DFT results

compound & space group & method & average volume per atom [Å3/atom] \\
\hline
CsTlLi2Br4 & No. 121 & SOGGA & 32.0 \\